We ran LDA on r2SCAN+rVV10 geometries on wurtzite GaN with Ge replacing Ga at the 180° domain wall on (21-30) (IDB* wall with one kink per 2.5 unit cells, moving by kink propagation, q = +1, wall area per defect 87 Å²) (remark: not checked against measurements; uncorrected for its images' field, which can attract the wall) and found that its binding energy to the wall (positive if they attract) is 0.102 eV and its size of its energy difference between the two domains is 0.000 eV.
We ran LDA on r2SCAN+rVV10 geometries on wurtzite ZnO with N replacing O at the 180° domain wall on (21-30) (IDB* wall with one kink per 2.5 unit cells, moving by kink propagation, q = -1, wall area per defect 89 Å²) (remark: not checked against measurements; uncorrected for its images' field, which can attract the wall) and found that its binding energy to the wall (positive if they attract) is 0.032 eV and its size of its energy difference between the two domains is 0.000 eV.
We ran LDA on r2SCAN+rVV10 geometries on polar orthorhombic Pca2₁ Hf0.5Zr0.5O2 with Sr on an Hf site paired with a vacant O site at the 180° domain wall on (100) (cation-ordered with planes alternating along c, tetragonal motif reversed, polar layers in registry, wall area per complex 51 Å², charge state 0, constituents at (0, 0, 0) and (0.25, -0.25, 0.25) in the nonpolar reference structure, 3-fold site on the O sublattice) (remark: not checked against measurements; the wall slides freely from some places) and found that its binding energy to the wall (positive if they attract) is 1.128 eV.
When the Ga_Ti defect at a head-to-tail 90° (101) domain wall in tetragonal PbTiO3 (defect charge -1, position (0.5, 0.5, 0.5) in the cell of the nonpolar reference structure, wall area per defect 89 Å²) is calculated with HSE06 on r2SCAN+rVV10 geometries (remark: not checked against measurements; the periodic cell distorts the wall's potential step; uncorrected for its images' field, which can attract the wall), the binding energy to the wall (positive if they attract) is 0.105 eV and the size of its energy difference between the two domains is 0.003 eV.